First-principles data

## Mg2SnSiP4 (space group I-4)
PBEsol+D3 results
theoretical smallest direct gap: 1.656 eV

## monoclinic Rb2SrCd2O4 (space group #12)
r2SCAN results
remark: doubtful
hole mass (harmonic mean over directions): 1.730 m_e

## trigonal Mg2CdZn3Se6 (space group #156)
PBEsol results
hole mass (harmonic mean over directions): 0.412 m_e
shear modulus (Hill average): 18.91 GPa
Young's modulus (Hill average): 50.92 GPa
elastic constant C11: 81.66 GPa
elastic constant C12: 43.26 GPa

## FrScSe2 (space group P63/mmc)
HSE06 results
theoretical band gap: 2.28 eV

## trigonal ordered Cd0.875Hg0.125Te (space group #156)
HSE06 results
theoretical smallest direct gap: 1.143 eV

## orthorhombic ordered Ge0.5Si2.5C (space group #38), at 3 GPa
HSE06 results
volume: 14.7 Å³ per atom

## LaRh (space group P21/m)
r²SCAN+SOC results
theoretical band gap: 0.00 eV

## tetragonal NaCuAl2Se4 (space group #82)
r2SCAN results
volume: 23.9 Å³ per atom

## tetragonal Ti2Ta2Ru (space group #139)
PET-OMat-S (machine-learned potential) results
volume: 16.5 Å³ per atom

## tetragonal LiBaScAs2 (space group #119), constrained to the LiBaScP2 lattice
MS2 results
theoretical band gap: 0.74 eV

## tetragonal SrNi2B2N (space group #139)
SevenNet-0 (machine-learned potential) results
elastic constant C44: 45.31 GPa
Poisson's ratio (Hill average): 0.371
longitudinal speed of sound in a polycrystal: 6.325 km/s
transverse speed of sound in a polycrystal: 2.868 km/s
elastic Debye temperature: 426.2 K

## tetragonal MoPt2Ni (space group #123)
EAM (force field) results
volume: 14.2 Å³ per atom

## monoclinic YPb2SbO6 (space group #12)
LDA results
theoretical band gap: 2.14 eV

## orthorhombic SrAlSi (space group #63)
r2SCAN results
resistivity at 300 K: 30.7 μΩ cm

## In6WO12 (space group R-3), -3.6% uniaxial strain along [0001], other dimensions held
HSE06 results
theoretical band gap: 3.98 eV

## trigonal InSiS3 (space group #162)
r²SCAN+D3(BJ) results
energy of formation: -0.81 eV per atom

## monoclinic Li3PSSe3 (space group #8)
PET-OMat-S (machine-learned potential) results
bulk modulus: 28 GPa

## monoclinic KAlSe2O8 (space group #12)
rMS-RPBEl results
volume: 15.8 Å³ per atom

## Y2Se2Te (space group Immm)
r2SCAN results
lowest optical phonon at the zone centre (negative if imaginary): 41.71 cm⁻¹
mean lattice thermal conductivity at 300 K: 5.062 W/(m K)
mean lattice thermal conductivity at 300 K with a single isotope of each element: 5.130 W/(m K)

## monoclinic Sc4Pb3Ge (space group #8)
r2SCAN results
density of states within about 0.4 eV of the Fermi level: 0.567 states/eV per atom
highest zone-centre vibration of the computed cell: 227.5 cm⁻¹
energy of mixing from ScPb and ScGe in the Cmcm structure: 57.80 meV/atom

## cubic BaNbO3
PET-OMAD-S (machine-learned potential) results
longitudinal speed of sound in a polycrystal: 6.634 km/s
transverse speed of sound in a polycrystal: 3.660 km/s
elastic Debye temperature: 508.9 K

## orthorhombic Ba2SrO3 (space group #63)
r2SCAN results
mean electronic relative permittivity: 4.038
long-wavelength refractive index (mean over directions): 2.009

## tetragonal TiNbSi2As2 (space group #99)
PET-OMat-S (machine-learned potential) results
remark: without LO-TO splitting
top optical phonon: 374 cm⁻¹

## Ru4Al3Sn (space group Pmmm), on the lattice of Ru4Al3Ge
r2SCAN results
density of states within about 0.2 eV of the Fermi level: 0.652 states/eV per atom